Calculated properties

- Al₂GaInO₆ (space group R3, #146): DFT-LDA elastic Debye temperature θD 668.7 K
- L21 SnFeRu₂: DFT (PBEsol) elastic Debye temperature θD 406.7 K
- TaHfC₂ (space group P4/mmm, #123): optB88-vdW elastic Debye temperature θD 568.9 K
- BeCd3Zn2S6 (space group P3m1): DFT (PBEsol) elastic Debye temperature θD 279.5 K
- BAlNP (space group Pmc2₁, #26): DFT (PBE) elastic Debye temperature θD 808.5 K
- ZrSrO₃ (space group Pnma, #62): DFT (r2SCAN) elastic Debye temperature θD 560.5 K
- SnCdAs₂ (space group P4̄m2, #115): DFT (PBEsol) elastic Debye temperature θD 215.1 K [observed: SnCdAs2 (I-42d): Debye temperature 223 K (from elastic constants)]
- face-centered cubic Ti: MEAM (force field) elastic Debye temperature θD 411.4 K [observed: Ti (P63/mmc): Debye temperature 425 K (calorimetric, from low-temperature specific heat, critically selected value)]
- Al₂GaIn₃N₆ (space group P3m1, #156): DFT (PBEsol) elastic Debye temperature θD 493.3 K
- SnGe₅N₈ (space group Pm, #6): PET-OMat-S (machine-learned potential) elastic Debye temperature θD 505.3 K
- CoMg3O4 (space group Pm): MACE-MPA-0 (machine-learned potential) elastic Debye temperature θD 550.6 K
- GaIn₂Sb₃ (space group Cm, #8): MACE-MPA-0 (machine-learned potential) elastic Debye temperature θD 200.7 K
- TiSnSrBaO₆ (space group Pmm2, #25): DFT-LDA elastic Debye temperature θD 557.0 K
- SnGe₃Si₂N₈ (space group Imm2, #44): PET-OMat-S (machine-learned potential) elastic Debye temperature θD 790.5 K
- Hg₄CsAs₃ (space group P4/mmm, #123): revPBE elastic Debye temperature θD 107.7 K
- marcasite-type FeSe2 (space group Pnnm): DFT (PBEsol) elastic Debye temperature θD 486.2 K [observed: Debye temperature 366 K (calorimetric, near 0 K, from T^3 law)]